compound  space group  case  theory  remark  result
BaBr<sub>2</sub>H<sub>4</sub>O<sub>2</sub>  C2/c, no. 15  S substitutional on O, site fraction 1/16  r2SCAN  -  substitution energy 3.2 eV
AsCa<sub>2</sub>Li<sub>8</sub>P<sub>3</sub>  Pm, no. 6  -  LMBJ  doubtful  mean electron effective mass 0.51 m_e
Hf2Zr2MoC5  R3m  neutral Hf vacancy (site 1 of 2), 30-atom cell, from the pure elements  r2SCAN+SOC  doubtful: it includes the strain energy of another functional's geometry  formation energy 9.5 eV
AsFe<sub>3</sub>(10-10) slab  P6<sub>3</sub>/mmc, no. 194  8.7 Å thick film  r2SCAN  -  net magnetic moment 2.1 μB/atom
Co<sub>2</sub>Ge<sub>3</sub>O<sub>8</sub>(100) slab  C2/m, no. 12  4.8 Å thick film  HISS  -  calculated band gap 4.8 eV
CdSe<sub>4</sub>Zn<sub>3</sub>  I-42m, no. 121  -  PBEsol  -  density 5.459 g/cm³; mean distance to the nearest neighbour 2.466 Å; lattice constant a 5.754 Å; lattice constant c 11.47 Å; mean distance from Zn to its 4 nearest neighbours 2.449 Å
LaSb  -  (110)-oriented slab, approximately 15 Å thick, with Lu on the outermost La sites  LDA  -  calculated band gap 0.0 eV
FeGaRhZr  F-43m, no. 216  -  r2SCAN  doubtful: the gap is so narrow that the bands may be crossed or inverted  calculated smallest direct gap 0.036 eV